{"formula": "orthorhombic C1 Mo1 N1 Ta1", "sg": "Pmm2", "case": "spin-orbit: if heavy", "xc": "the Boltzmann equation for a metal (r2SCAN, scaled by Ziman's formula, with PBEsol's spin-orbit correction)", "phonon-limited electrical resistivity at 77 K from the Ziman formula [micro-ohm cm]": 1.24}
{"formula": "hexagonal Li5 Pd4 Pt1", "sg": "P-6m2", "case": "spin-orbit: if heavy", "xc": "the Boltzmann equation for a metal (r2SCAN, scaled by Ziman's formula, with PBEsol's spin-orbit correction)", "phonon-limited electrical resistivity at 77 K from the Ziman formula [micro-ohm cm]": 0.58}
{"formula": "ScHfN2", "sg": "I41/amd", "case": "spin-orbit: if heavy", "xc": "the Boltzmann equation for a metal (r2SCAN, scaled by Ziman's formula, with PBEsol's spin-orbit correction)", "phonon-limited electrical resistivity at 77 K from the Ziman formula [micro-ohm cm]": 0.79}
{"formula": "tetragonal Hf1 Os2 Zr1", "sg": "P4/mmm", "xc": "the Boltzmann equation for a metal (r2SCAN, scaled by Ziman's formula, with PBEsol's spin-orbit correction)", "phonon-limited electrical resistivity at 77 K from the Ziman formula [micro-ohm cm]": 0.73}
{"formula": "hexagonal B6 Hf1 Ti2", "sg": "P6/mmm", "xc": "the Boltzmann equation for a metal (r2SCAN, scaled by Ziman's formula, with PBEsol's spin-orbit correction)", "phonon-limited electrical resistivity at 77 K from the Ziman formula [micro-ohm cm]": 0.31}
{"formula": "tetragonal Hf2 N3 Sc1", "sg": "I4/mmm", "case": "spin-orbit: if heavy", "xc": "the Boltzmann equation for a metal (r2SCAN, scaled by Ziman's formula, with PBEsol's spin-orbit correction)", "phonon-limited electrical resistivity at 77 K from the Ziman formula [micro-ohm cm]": 1.22}
{"formula": "hexagonal P3 Te1 Zr4", "sg": "P-6m2", "case": "spin-orbit: if heavy", "xc": "the Boltzmann equation for a metal (r2SCAN, scaled by Ziman's formula, with PBEsol's spin-orbit correction)", "phonon-limited electrical resistivity at 77 K from the Ziman formula [micro-ohm cm]": 4.34}
{"formula": "orthorhombic B4 Re1 Tc1", "sg": "Pmma", "xc": "the Boltzmann equation for a metal (r2SCAN, scaled by Ziman's formula, with PBEsol's spin-orbit correction)", "phonon-limited electrical resistivity at 77 K from the Ziman formula [micro-ohm cm]": 0.45}
{"formula": "tetragonal Al3 Au1 Sr1", "sg": "I4mm", "case": "spin-orbit: if heavy", "xc": "the Boltzmann equation for a metal (r2SCAN, scaled by Ziman's formula, with PBEsol's spin-orbit correction)", "phonon-limited electrical resistivity at 77 K from the Ziman formula [micro-ohm cm]": 1.96}